DFT results

| Crystal | System | Theory | Remark | Result |
|---|---|---|---|---|
| amorphous-phase InGaZnO₄ | In atom (bonded to 5 O; to 6 O without the defect; 2.58 Å from the defect) at an O vacancy (charge +2; the missing O was bonded to 3 In and 1 Zn; nearest metals In at 2.2 Å, Zn at 2.3 Å, In at 2.4 Å, In at 2.6 Å and Ga at 3.1 Å) | DFT (r2SCAN) | such values missed their lab check, which had only other elements; a learned potential made the glass | ¹¹⁵In nuclear quadrupole coupling constant (C_Q) 165 MHz; asymmetry parameter η of the electric field gradient tensor 0.31 |
| a-In–Ga–Zn–O with cation ratio In:Ga:Zn = 3:1:1 | In atom (bonded to 5 O; 3.19 Å from the defect) at interstitial H (charge -1; as H on metal; nearest metals Ga at 1.6 Å, Ga at 2.1 Å, Ga at 3.1 Å, In at 3.2 Å and In at 3.2 Å) | LAK on r²SCAN geometries | such values missed their lab check, which had only other elements; a learned potential made the glass; usually not the lowest form at this charge | ¹¹⁵In nuclear quadrupole coupling constant (C_Q) 306 MHz |
| amorphous In2O3 | In atom (bonded to 5 O; to 6 O without the defect; 4.00 Å from the defect) at interstitial H (charge -1; as a hydroxyl; nearest metals In at 2.6 Å, In at 2.7 Å, In at 2.7 Å, In at 2.8 Å and In at 2.9 Å) | HSE06 on r²SCAN geometries | such values missed their lab check, which had only other elements; a learned potential made the glass; it may ionize in a larger cell; metals trap two of the electrons, and in HSE06 such forms are almost never as stable as charge +1 | ¹¹⁵In nuclear quadrupole coupling constant (C_Q) 120 MHz |
| a-In–Ga–Zn–O with cation ratio In:Ga:Zn = 10:1:1 | In atom (bonded to 6 O; 3.35 Å from the defect) at interstitial H (charge -1; as H on metal; nearest metals In at 1.8 Å, In at 1.9 Å, Ga at 3.1 Å, Ga at 3.3 Å and In at 3.3 Å) | LAK on r²SCAN geometries | such values missed their lab check, which had only other elements; a learned potential made the glass; usually not the lowest form at this charge; includes a lasting rearrangement of the glass; the sign means little, as η is near 1 | ¹¹⁵In nuclear quadrupole coupling constant (C_Q) -140 MHz |
| a-In–Ga–Zn–O with cation ratio In:Ga:Zn = 4:1:1 | In atom (bonded to 6 O; 2.67 Å from the defect) at interstitial H (charge -1; as a hydroxyl; nearest metals In at 2.5 Å, Zn at 2.6 Å, In at 2.7 Å, In at 2.7 Å and In at 3.0 Å) | LAK on r²SCAN geometries | such values missed their lab check, which had only other elements; a learned potential made the glass; it may ionize in a larger cell; metals trap two of the electrons, and in HSE06 such forms are almost never as stable as charge +1 | ¹¹⁵In nuclear quadrupole coupling constant (C_Q) 134 MHz |
| amorphous In-Ga-Zn oxide (In:Ga:Zn = 4:2:3) | In atom (bonded to 5 O; 3.75 Å from the defect) at an O vacancy (charge +2; the missing O was bonded to 2 In, 1 Ga and 1 Zn; nearest metals Zn at 1.8 Å, Ga at 2.5 Å, In at 2.6 Å, In at 2.7 Å and Zn at 3.5 Å) | DFT (r2SCAN) | such values missed their lab check, which had only other elements; a learned potential made the glass; the structure isn't a minimum in HSE06 | ¹¹⁵In nuclear quadrupole coupling constant (C_Q) -145 MHz; asymmetry parameter η of the electric field gradient tensor 0.62 |
| a-In–Ga–Zn–O with cation ratio In:Ga:Zn = 5:1:6 | In atom (bonded to 6 O at 2.10 to 2.53 Å), defect-free quenched configuration #3 | r²SCAN with semicore states | such values missed their lab check, which had only other elements; a learned potential made the glass | ¹¹⁵In nuclear quadrupole coupling constant (C_Q) 344 MHz |
| a-In–Ga–Zn–O with cation ratio In:Ga:Zn = 3:2:1 | In atom (bonded to 5 O; 3.32 Å from the defect) at interstitial H (charge +1; as a hydroxyl; nearest metals Ga at 2.4 Å, In at 2.6 Å, Zn at 2.6 Å, Ga at 2.8 Å and In at 3.1 Å) | LAK on r²SCAN geometries | such values missed their lab check, which had only other elements; a learned potential made the glass | ¹¹⁵In nuclear quadrupole coupling constant (C_Q) -200 MHz |
| a-In–Ga–Zn–O with cation ratio In:Ga:Zn = 2:1:1 | In atom (bonded to 4 O at 1.99 to 2.09 Å), defect-free quenched configuration #5 | DFT (r2SCAN) | such values missed their lab check, which had only other elements; a learned potential made the glass | ¹¹⁵In nuclear quadrupole coupling constant (C_Q) -207 MHz; asymmetry parameter η of the electric field gradient tensor 0.67 |
| amorphous In-Ga-Zn oxide (In:Ga:Zn = 2:2:1) | In atom (bonded to 6 O; 3.58 Å from the defect) at interstitial H (charge -1; as H on metal; nearest metals In at 1.8 Å, In at 2.1 Å, Ga at 3.3 Å, Zn at 3.4 Å and In at 3.6 Å) | DFT (r2SCAN) | such values missed their lab check, which had only other elements; a learned potential made the glass; usually not the lowest form at this charge | ¹¹⁵In nuclear quadrupole coupling constant (C_Q) -258 MHz; asymmetry parameter η of the electric field gradient tensor 0.45 |
| amorphous In-Ga oxide (In:Ga = 1:1) | In atom (neighbours O at 2.12, 2.13, 2.15, 2.22 and 2.26 Å; H at 1.83 Å; nearest metal Ga at 3.06 Å; 1.83 Å from the defect) at interstitial H (charge -1; as H on metal; nearest metals In at 1.8 Å, Ga at 2.3 Å, Ga at 2.9 Å, In at 3.0 Å and Ga at 3.2 Å) | LAK on r²SCAN geometries | such values missed their lab check, which had only other elements; a learned potential made the glass; usually not the lowest form at this charge | ¹¹⁵In nuclear quadrupole coupling constant (C_Q) -175 MHz; asymmetry parameter η of the electric field gradient tensor 0.40 |
| amorphous In-Zn-O with In:Zn = 1:2 | In atom (with a share of the trapped electrons; neighbours O at 2.24, 2.32, 2.48 and 2.54 Å; H at 2.06 Å; nearest metal In at 2.82 Å; 2.06 Å from the defect) at an O vacancy holding one H (charge -1; as H on metal; the missing O was bonded to 1 In and 2 Zn; nearest metals Zn at 1.8 Å, Zn at 2.0 Å, In at 2.2 Å, In at 3.2 Å and Zn at 3.3 Å) | LAK on r²SCAN geometries | such values missed their lab check, which had only other elements; a learned potential made the glass; it may ionize in a larger cell; metals trap two of the electrons, and in HSE06 such forms are almost never as stable as charge +1 | ¹¹⁵In nuclear quadrupole coupling constant (C_Q) -275 MHz; asymmetry parameter η of the electric field gradient tensor 0.73 |